Simulation summary

Formula	Space group	Functional	Volume per atom [A^3/atom]
Pd4Pt5Ga4	I4/m, No. 87	r2SCAN	14.8